{"formula": "Si₄C₃Ge", "sg": "Amm2, No. 38", "xc": "r2SCAN meta-GGA", "lattice parameter a [angstrom]": 3.206, "unit cell dimension b [angstrom]": 6.660, "cell length c [angstrom]": 9.445}
{"formula": "Ta2VO6", "sg": "P42/mnm", "xc": "HSE03", "remark": "not the ground state", "calculated largest gap near EF [eV]": 1.241, "calculated ε(lowest unoccupied) − ε(highest occupied) [eV]": 1.241, "largest on-site spin moment [Bohr magnetons]": 2.334}
{"formula": "(010)-oriented Pb₆S₅Te surface", "sg": "C2/m, No. 12", "case": "thickness t = 12.8 Å", "xc": "r2SCAN meta-GGA", "E_vac − E_VBM [eV]": 4.64}
{"formula": "(110)-oriented Cs₂TlMnCl₆ surface", "sg": "Fm3̄m, No. 225", "case": "thickness t = 14.9 Å", "xc": "r2SCAN+rVV10", "calculated bandgap energy [eV]": 0.00}
{"formula": "Ta4Se9S3", "sg": "Pm", "xc": "DFT-LDA", "remark": "doubtful: it includes the strain energy of another functional's geometry", "energy of mixing ΔE_mix (reference states: TaSe₃ and TaS₃, both in space group P21/m) [meV atom⁻¹]": 5.105}
{"formula": "SrAuZn2Sn", "sg": "I4mm", "case": "(100) surface, 6.7 Å film", "xc": "r2SCAN+SOC", "work function Φ [eV]": 3.75}
{"formula": "ScRu₂P₂", "sg": "I4/mmm, No. 139", "xc": "DFT (PBEsol)", "C33 [GPa]": 343.0, "C44 [GPa]": 71.64, "Poisson's ratio (Voigt–Reuss–Hill average)": 0.290, "polycrystalline P-wave velocity [km/s]": 6.874, "vt (polycrystal) [km/s]": 3.737, "Debye characteristic temperature from elastic data [K]": 509.4}
{"formula": "Ba5Ga2Sb", "sg": "Fmmm", "case": "Sr substituting for Ba (4-fold site), 1 in 20", "xc": "DFT (PBEsol)", "electronic DOS in a window of about ±0.4 eV centered on the Fermi energy [states/eV per atom]": 0.943}